Computed values

crystal; system; theory; remark; result
Co(CH3CH(CH2)CH3)(tmeda)Cl adsorbed on Al/Co-terminated CoAl(110); tmeda: tetramethylethylenediamine; rev-vdW-DF2; "this method missed its lab check; a bond is so stretched that an adsorbate may be little more than its pieces"; E_form (ref. Co(s), CH4(g), NH3(g), HCl(g), H2(g)) 6.32 eV
F-terminated Si(100)-(2×1) (one F per dimer atom); one impact of a neutral 5 eV H atom, incident along the normal, on a line that passes 1.31 Å from Si 2.5 Å below the top and 0.63 Å from Si 3.9 Å below the top, slab at 0 K, depths below the host's highest atom, negative above it; r2SCAN molecular dynamics; one trajectory, not a mean; "potential energy change ΔV at 12.5 fs along the trajectory -0.29 eV; potential energy change ΔV at 14.4 fs along the trajectory -0.41 eV; potential energy change ΔV at 21.9 fs along the trajectory 4.34 eV; potential energy change ΔV at 30.6 fs along the trajectory 0.05 eV; potential energy change ΔV at 37.3 fs along the trajectory 0.69 eV; potential energy change ΔV at 46.4 fs along the trajectory 0.70 eV"